Computed values

Within the Bethe-Salpeter equation for an X-ray absorption spectrum (on r2SCAN's bands), trigonal MgBe2P2 (P-3m1) is found to have a BSE absorption cross-section at the first Be K-edge peak of 6.70 Mb.